DFT results

rVV10 run on ZrTe [P4/nmm], biaxial ε_∥ = +1.2%, (001) plane (remark: without LO-TO splitting) finished: highest zone-center phonon frequency = 187 cm⁻¹
GGA-PBEsol run on Mg4SnC2Sb [P-6m2] finished: density of states within about 0.2 eV of the Fermi level = 0.688 states/eV per atom
Hartree-Fock run on Sc2O2S [P-3m1] finished: calculated smallest direct gap = 10.65 eV
HSE06+BSE run on CsK2F3 [P-3m1] finished: binding energy of the lowest direct exciton = 1.423 eV, energy of the lowest bright exciton = 6.454 eV, refractive index at 589 nm with excitons = 1.557
HSE run on PbCdSe2 [P-4m2] finished: formation energy = -0.6 eV per atom
GGA-PBEsol run on Ba3InO [Pm-3m] finished: density of states within about 0.4 eV of the Fermi level = 0.780 states/eV per atom
GGA-PBEsol run on Ba2CdB2O6 [C2/m], +3% strain along [010], no Poisson relaxation finished: energy relative to the unstrained cell = 7.438 meV/atom, uniaxial stress, positive in tension = 5.724 GPa
HISS run on Ge4SSeTe2 [R3m], external pressure of 4.5 GPa finished: volume = 23 Å³ per atom
GGA-PBEsol run on YCoGe [P4/nmm] finished: volume = 17 Å³ per atom
r²SCAN run on AlGaN2 [Cm] finished: shear modulus (Hill average) = 121.0 GPa, Young's modulus (Hill average) = 303.3 GPa, highest zone-centre vibration of the computed cell = 727.0 cm⁻¹, energy of mixing from AlN and GaN in the P63mc structure = 5.420 meV/atom, Poisson's ratio (Hill average) = 0.253, Vickers hardness (empirical estimate) = 18.28 GPa
r²SCAN run on Ir5Co3 [P4/mmm] (remark: without LO-TO splitting) finished: highest zone-center phonon frequency = 260 cm⁻¹
PET-OMAD-S (machine-learned potential) run on Tl2Ga2AlAs5 [R3m], on the lattice of Tl2Ga2AlSb5 finished: lowest optical phonon at the zone centre (negative if imaginary) = 25.79 cm⁻¹
r²SCAN run on Ag3Zn [Pm-3m] finished: electron-phonon coupling constant λ = 0.294, electrons' mean free path at 300 K = 19.63 nm
GGA-PBEsol run on HgZn4Se3Te2 [R3m] (remark: without LO-TO splitting) finished: highest zone-center phonon frequency = 228 cm⁻¹
PET-MAD-S 1.6+D3(BJ) (machine-learned potential) run on HfSnO4 [Cmmm] finished: lowest optical phonon at the zone centre (negative if imaginary) = 115.4 cm⁻¹, mean lattice thermal conductivity at 300 K = 32.93 W/(m K), mean lattice thermal conductivity at 300 K with a single isotope of each element = 33.58 W/(m K)
DFT-LDA run on KRb3H4Po4 [Imm2] finished: calculated band gap = 0.0 eV